Calculations on cubic NaNbO3 (sodium niobate) (Pm-3m, No. 221) with WC (remark: doubtful) yield a harmonic mean of the directional hole effective masses of 1.605 m_0. With vdW-DF2, we obtain for trigonal LaBiSc2O6 (P-3m1, No. 164) a harmonic mean of the directional hole effective masses of 1.616 m_0.